tetragonal InBPAs (#115) by PET-MAD-S 1.6 (machine-learned potential) (remark: without LO-TO splitting) -> highest optical phonon frequency at Γ 651 cm⁻¹